Computed values

r²SCAN-L gives ordered Sr0.25Ca0.75ZrN2 [C2/m] (remark: doubtful: it includes the strain energy of another functional's geometry) an alloy formation enthalpy from the Imma parent compounds CaZrN2 and SrZrN2 of 31.10 meV per atom.